rev-vdW-DF2 with HSE06 band edges predicts that Au at an interstitial site in alpha-Si3N4 (with the pure elements as reservoirs) (remark: a lower state may be missing; not checked against measurements) has a defect formation energy with EF halfway between the VBM and CBM of 3.85 eV and a favoured charge state with the Fermi energy at the middle of the band gap of 1 e.

DFT-LDA predicts that the noncentrosymmetric orthorhombic Pca2₁ polymorph of ZrO2 ((001) film at -3% biaxial strain, single domain, axis 1 the long one and 3 along the polarization as counted from fluorite) (remark: not checked against measurements) has an elastic stiffness coefficient c44 (Voigt notation) of 91 GPa, an elastic stiffness coefficient c55 (Voigt notation) of 109 GPa and an elastic stiffness coefficient c66 (Voigt notation) of 157 GPa.

DFT (r2SCAN) predicts that a vanadium-for-Si substitution complexed with antisite Si on the C sublattice in 4H-SiC (4H polytype, charge +2, Cs symmetry, local vibrational mode: the 3rd highest of 5, mostly of atoms other than the defect's Si, in a phonon gap) (remark: its lab check passed, but had no case like this) has a harmonic frequency ω of 687 cm-1.

r2SCAN+rVV10 predicts that Mo(CO)6 adsorbed on clean Mo(110) (1.12 nm² cell) (remark: the adsorbed molecule has a nearly broken bond) has a nearest-neighbour distance from the molecule's C to surface Mo of 2.02 Å, a nearest-neighbour distance from the molecule's O to surface Mo of 2.12 Å, a minimum adsorbate–surface Mo–Mo distance of 2.97 Å, a maximum Mo-C bond elongation upon adsorption of 22 % and a net charge of the adsorbed molecule by Bader charge analysis of -3.18 e.

ωB97M-V//ωB97X-D3(BJ) predicts that the ionizing electron–Co(CO)2(NO)(N2) collision producing Co(CO)(NO)(N2) + CO⁺ + 2e in the gas phase (remark: not checked against measurements; spin-contaminated) has a thermodynamic threshold energy at 0 K of 15.37 eV.

PBE0-D3(BJ) predicts that gaseous Zr(NHMe)(OMe)3 has an electric dipole moment of 0.31 D, a HOMO energy, E_HOMO of -6.23 eV, a calculated energy difference between the LUMO and the HOMO of 5.91 eV, a ZPVE of 464.3 kJ mol⁻¹, a standard-state entropy at 298 K of 545 J/(mol K) and a harmonic IR peak position of the most intense band of 1210 cm-1.

hybrid DFT (HSE06) gives a C-for-O substitution in HfZrO4 [P-1] (an ordered alloy, on the 2i site with 1 Hf + 2 Zr + 1 O neighbours at a mean 2.20 Å) a maximum stable charge state of 6 e and a minimum stable charge state of -2 e.

LAK ΔSCF on r2SCAN geometries gives an In atom (with a share of the trapped electrons; neighbours O at 2.19, 2.22, 2.26 and 2.26 Å; nearest metal Zn at 2.78 Å; 1.53 Å from the defect) at an O vacancy (charge 0; the missing O was bonded to 3 In and 2 Zn; nearest metals In at 1.5 Å, Zn at 2.2 Å, Zn at 2.3 Å, In at 2.6 Å and In at 2.6 Å) in amorphous In-Zn mixed oxide with a molar In-to-Zn ratio of 1:5 (remark: not checked against measurements; a learned potential made the glass) an In 3d chemical shift in binding energy, referenced to the average of all In sites in the defect-free film of -0.47 eV.

PBEsol at r2SCAN's lattice gives N on O's site next to a vacancy of La in rhombohedral LaAlO3 [R-3c] (charge +2, C1 symmetry) (remark: the structure may be metastable in r2SCAN; further local modes may be missing) an average N–O bond length over 2 bonds to the defect N of 1.296 Å.

LAK on r2SCAN geometries gives a Zn atom (neighbours O at 1.89, 1.98, 1.99 and 2.14 Å; H at 1.71 Å; nearest metal Zn at 2.77 Å; 1.71 Å from the defect) at interstitial H (charge 0; as H on metal; nearest metals Zn at 1.7 Å, Zn at 1.7 Å, Zn at 2.4 Å, Ga at 3.0 Å and Ga at 3.3 Å) in amorphous Ga-Zn oxide (Ga:Zn = 1:5) (remark: a learned potential made the glass; this form is never the stable one in HSE06) a s-like net spin within the atom's PAW radius of -0.011 electrons, a p component of the local spin magnetization in the PAW sphere of -0.012 electrons and an on-site d spin population (PAW sphere) of 0.108 electrons.

transition-state theory on r2SCAN+rVV10 predicts that tetrakis(ethylmethylamido)hafnium adsorbed on a full inhibitor layer of acetylacetone (enol) (bound by Hacac → C5H7O2* + ½ H2; 2.5 per nm²), less one molecule per cell, on clean Ru(0001) (1.57 nm² cell) (remark: not checked against measurements; with estimated vibrations) has an activation energy of non-dissociative desorption at 250 °C (Arrhenius) of 1.28 eV, a log10 of the prefactor of molecular desorption in s⁻¹ at 250 °C of 20.4, a 150 °C rate constant for desorption as the intact molecule, as log10(k/s⁻¹) of 5.2, a 250 °C rate constant for desorption as the intact molecule, as log10(k/s⁻¹) of 8.1 and a 350 °C rate constant for desorption as the intact molecule, as log10(k/s⁻¹) of 10.1.

DFT (r2SCAN) predicts that a Sb-for-B substitution in zinc-blende BP [F-43m] has a Q_Bader(Sb), q = +2 of 0.89 e, a Q_Bader(Sb), q = +1 of 0.81 e and a Q_Bader(Sb), q = 0 of 0.74 e.

HSE06 on r2SCAN+rVV10 geometries predicts that the polar Pca2₁ phase of HfO2 with 12.5 cat.% Gd and 12.5 cat.% Ta (stress-free, one quasi-random Hf24Gd4Ta4O64 cell, uniform polarization reversal with oxygen crossing the cation planes, through Pbcm) (remark: 4f levels left out) has a calculated band gap Eg (at the transition state) of 5.06 eV.

PBEsol on HSE06 geometries predicts that C at an interstitial site in β-Ga2O3 [C2/m] (charge +3, spin 1/2, about Cs symmetry, nucleus: Ga with 6 O at 1.87 to 2.16 Å, 2.56 Å from the atom with the most spin) (remark: this charge is never the stable one; the isotropic part lacks core polarization) has a gallium-69 contact hyperfine constant of 208 MHz and a ⁶⁹Ga anisotropic hyperfine parameter b (A∥ = a + 2b) of 2.66 MHz.

r2SCAN + SOC gives Zr2Si [I4/mcm] (remark: not checked against measurements) a combined area of the spin-up and spin-down Fermi surfaces of 15.8 Å⁻², an average Fermi velocity of 4.96 ×10⁵ m/s and a density of states at the Fermi level of 0.438 states/(eV atom).

HSE06 on r2SCAN geometries predicts that an O atom (bonded to 1 In and 3 Zn at 1.95 to 2.19 Å) in amorphous In-Zn mixed oxide with a molar In-to-Zn ratio of 1:3 (defect-free, quenched sample 1) (remark: such values missed their lab check; a learned potential made the glass) has a ¹⁷O quadrupolar coupling constant C_Q of 3.27 MHz.

DFT (PBEsol) gives randomly placed Mo atoms on Al sites in Al8Mo3 [C2/m] (6.1 per 100 lattice sites, or 8% of the Al sites) a minimum Mo–Mo nearest-neighbor distance of 2.46 Å, a shortest Mo–Al distance of 2.52 Å and a minimum Al–Al nearest-neighbor distance of 2.61 Å.

HSE06-D3(BJ)//r2SCAN+rVV10 gives the reaction SiH3CH3(g) + H* → SiH2CH3* + H2(g) (exchange with a surface group; the molecule's Si atom gives one of its own H atoms to the leaving group, and takes the surface's) at a surface Si atom on H/Si(110) (1.25 nm² cell) (remark: not checked against measurements) an E_ads before reaction (negative = bound) of -0.27 eV, an overall reaction energy ΔE (isolated reactants → isolated products) of -0.16 eV, a ΔE (separated reactants → adsorbed products, before desorption) of -0.22 eV and a volatile by-product desorption energy of 0.06 eV.

hybrid DFT (HSE06) gives substitutional F at the O site in a-InGaZnO with In:Ga:Zn = 2:1:1 (at an O site originally bonded to Ga at 1.83 Å, Ga at 1.84 Å, Zn at 2.03 Å) (remark: a learned potential made the glass; not checked against measurements; one site in one model; includes a lasting rearrangement of the glass) an E_CBM - E(1+/1−) of -0.89 eV.

r2SCAN with semicore states gives an O atom (bonded to 2 In, 1 Ga and 1 Zn at 1.96 to 2.18 Å) in amorphous InGaZnO4 (defect-free, quenched sample 7) (remark: such values missed their lab check; a learned potential made the glass) a ¹⁷O quadrupolar coupling constant C_Q of -2.27 MHz.

DFT (r2SCAN) gives amorphous TaN (without spin, neighbours within 0.45 Å of the summed covalent radii) (remark: a learned potential made the glass) a mean number of tantalum atoms coordinating each nitrogen atom of 4.90, a mean number of nitrogen atoms coordinating each tantalum atom of 4.90 and an average first-shell coordination of Ta by Ta of 10.20.

PBEsol on rescaled r2SCAN geometries gives O trapped at a vacancy in Zr [P63/mmc] (vacancies in equilibrium, under 1 bar of O2, if no compound forms) (remark: not checked against measurements; a site further from the vacancy may bind it more; beyond the dilute limit, so only a formal value) a log₁₀ solubility of O (O/host atomic ratio) at 100 °C of 44.2, a log₁₀ solubility of O (O/host atomic ratio) at 400 °C of 22.8 and a log₁₀ solubility of O (O/host atomic ratio) at 800 °C of 13.0.

DFT (r2SCAN) gives H_i defect in amorphous In-Ga-Zn oxide, cation ratio In:Ga:Zn = 5:1:3 (charge -1, as a hydroxyl whose O is bonded to In at 2.25 Å, In at 2.27 Å, In at 2.34 Å, with the next O 1.72 Å from H) (remark: a learned potential made the glass; this method's wavenumbers just missed their lab check) a harmonic O-H stretching frequency of 3301 cm-1, a length of the O–H bond of 0.986 Å and a Bader atomic charge of H of 0.59 e.

LC-ωPBE-D3(BJ)/SMD//B3LYP-D4 gives the wet-etch step in which aqueous OH⁻ breaks the Si-H bond of the silicon model cluster SiH(SiH3)2-H (3 further explicit waters, etchant at 1 mol/L, associative path) (remark: this method missed its lab check; in ωB97M-V/SMD it lies below a neighboring minimum, so is no barrier from that side) a ΔG‡ for H transfer via TS3 measured from the separated reactants at 25 °C of 63.0 kJ mol⁻¹.

hybrid DFT (HSE06) predicts that a Mg-for-Sn substitution in rutile SnO2 (charge -1, spin 1/2, about Cs symmetry, nucleus: Sn with 6 O at 2.02 to 2.09 Å, 4.78 Å from the atom with the most spin, mean of 2 alike) has an atomic spin population (Voronoi partitioning) of 0.000 electrons and an integrated d spin density inside the atomic PAW sphere of 0.001 electrons.

HSE06 on r2SCAN geometries predicts that interstitial Ga in borosilicate glass at 4 B : 15 Si (charge +1, Fermi level at mid-gap, mean over cells' lowest sites) (remark: not checked against measurements; the glass is a bond-switching model) has a solution energy relative to a free gallium atom of -1.95 eV.

r2SCAN+rVV10 predicts that a surface O atom (bonded to Si, and to Sn of the adsorbate; accepting an H bond from O; 0.1 Å above the adsorbate-free surface's top heavy atom) beside reacted Sn(NMe2)4 (turned into C8H26N4Sn (with H2 from the slab, on O)) on SiO2(0001) (α-quartz, 9.7 geminal silanols/nm²) (coverage 0.70 per nm²) (remark: other products may be lower) has an O–Si bond length of 1.61 Å, a d(O–Sn_ads) of 2.05 Å and a H···A distance as acceptor A in O–H···A of 1.76 Å.

DFT (r2SCAN) gives B on Si's site in B20 CoSi [P213] (remark: not checked against measurements) a minimum principal component of the elastic dipole tensor (positive = expansive) of -7.2 eV, a median of the three elastic dipole tensor eigenvalues (positive when the crystal tends to expand) of -4.2 eV and a P1 (elastic dipole principal values ordered P1 ≥ P2 ≥ P3, positive for dilatation of the crystal) of -4.2 eV.

r2SCAN+rVV10 gives an Al atom (in AlCl2; bonded to 2 Cl, and to O and Ir of the surface) of reacted AlMeCl2 (split into AlCl2 (on Ir and O) and CH3 (on O)) on Ir(111)-(2×2) with 0.25 ML of O in fcc sites (coverage 0.98 per nm²) (remark: other products may be lower) a shortest Al–Cl bond length of 2.10 Å, a longest Al-Cl bond distance of 2.25 Å, an Al–O bond length to the surface of 1.79 Å, an Al–Ir bond length to the surface of 2.46 Å and a vertical position with respect to the top non-H surface atom prior to adsorption of 1.0 Å.

r2SCAN on r2SCAN+rVV10 geometries gives a C atom (in CH3In; bonded to 3 H and In) of reacted InMe3 (split into CH3In (on Cu) and 2 × CH3 (on Cu)) on clean Cu(111) (coverage 1.14 per nm²) (remark: other products may be lower; the hole is probably overscreened in this small cell; a charge-transfer final state, so the main line may lie higher) a QTAIM charge of C in the presence of the core hole, including the hole's charge of -1.19 e and a Bader electrons gained by the adsorbate upon core-hole creation (overestimates the charge transfer) of 0.93.

HISS gives an In dangling bond with two As and one O back bonds near the interface between HfO2 and In-terminated InAs(001) (0.3 Å into the InAs from interface 1, the upper cation-terminated (001) face of InAs against HfO2, total charge +1, reaction: In-H + H on an anion → bare In + H2) (remark: one path at one site in one model; the atom ends bonded to another, not bare; an end point may not be fully relaxed; not checked against measurements) a final-state energy relative to the isolated neutral dangling bond, gas-phase H2 and a hole at the InAs VBM of -1.08 eV.

r2SCAN+rVV10 gives one Ar atom in borosilicate glass with a 4:15 molar ratio of boron to silicon (model composition Si30B8O72) (at one cell's lowest site, centred 3.22 Å from the nearest atom of the undisturbed glass, closest contact Ar to O 3.27 Å, at rest) (remark: the glass is a bond-switching model) a net atomic charge on Ar (Bader) of 0.00 e, a maximum atomic displacement of the glass of 0.07 Å and a ΔE_strain of the amorphous host of 0.00 eV.